Computed values

At the HISS level, the (100) face of Sr2Cu3O5 (Cmmm, no. 65) (5.8-Å-thick slab) shows a DOS within ~0.2 eV of EF of 0.191 states/eV per atom.